First-principles data

We ran PBE+D3(BJ) on trigonal WSSe (P-3m1) and found that its lattice parameter a is 3.214 Å and its lattice parameter c is 12.46 Å. When the trigonal TiMoN2(10-10) surface (P-3m1) (7.4 Å film) is calculated with GGA-PBEsol, the density of states within about 0.2 eV of the Fermi energy is 0.577 states/eV per atom. We ran SevenNet-0 (machine-learned potential) on the orthorhombic Sc2Pt3Si2(010) surface (Pbam) (13.0 Å film) and found that its surface energy per unit area is 1.26 J/m². When the orthorhombic NaGeNO(100) surface (Pca21) (14.0 Å film) is calculated with GGA-PBEsol, the IP is 5.58 eV. When tetragonal ZrMoTe8 (P422) is calculated with PET-OMat-S (machine-learned potential), the lowest optical phonon frequency at Γ (imaginary shown as negative) is 64.68 1/cm. When a neutral S vacancy (next to 1 Hf and 2 Ta) in monoclinic HfTaS2Se2 (Pm) (24-atom cell, from the pure elements) is calculated with PET-OMat-S (machine-learned potential) (remark: doubtful: it includes the strain energy of another functional's geometry), the energy of formation is 3.00 eV. When neutral interstitial N in rhombohedral Ti8C5 (R-3m) (26-atom cell) is calculated with r2SCAN+D3(BJ) (remark: doubtful: the average over energy may be far from the value at the Fermi level itself, and can even change the other way), the density of states within about 0.4 eV of the Fermi energy is 0.427 states/eV per atom. When a 2D sheet of Zn3Pb2SiCl18 is calculated with rSCAN, the IP is 8.13 eV. When the monoclinic Li3Mg2(100) surface (C2/m) (7.2 Å film) is calculated with GGA-PBE, the mean NN distance is 2.865 Å, the vertical distance between the film's topmost and bottommost nuclei is 5.337 Å and the minimum atomic pair distance r_min is 2.850 Å. We ran r²SCAN on a Ta-on-Nb substitution in orthorhombic TiNbGe4 (F222) (16.7% Ta) and found that its lattice parameter a is 5.023 Å, its unit-cell parameter b is 8.673 Å, its lattice parameter c is 8.808 Å, its average distance from the impurity site to the 10 nearest atoms is 2.800 Å and its relative change in mean atomic volume is -0.003 %. We ran rev-vdW-DF2 on the (010) surface of TiSnO4 (Cmmm) (10.1 Å film) (remark: doubtful: it includes the strain energy of another functional's geometry) and found that its surface energy per unit area is 1.02 J/m². We ran r²SCAN on the rhombohedral CdSnTe3(11-20) surface (R3m) (8.9 Å film) and found that its EA is 4.04 eV. When the orthorhombic HfSnO4(010) surface (Cmmm) (13.6 Å film) is calculated with GGA-PBE (remark: doubtful: it includes the strain energy of another functional's geometry), the surface energy per unit area is 1.04 J/m². When a neutral Au vacancy in cubic AuSn2 (Fm-3m) (24-atom cell) is calculated with GGA-PBEsol, the density of states within about 0.4 eV of the Fermi energy is 0.485 states/eV per atom. When the (101) surface of RbFe2Bi2 (I4/mmm) (10.5 Å film) is calculated with GGA-PBEsol, the density of states within about 0.2 eV of the Fermi energy is 0.625 states/eV per atom, the electron spin polarization in an energy window around E_F is -17.60 % and the largest local spin magnetic moment μ_spin is 2.419 Bohr magnetons. We ran RPBE on monoclinic ordered Ge0.5Si0.5O2 (C2) (remark: doubtful: it includes the strain energy of another functional's geometry) and found that its formation enthalpy is -1.84 eV/atom.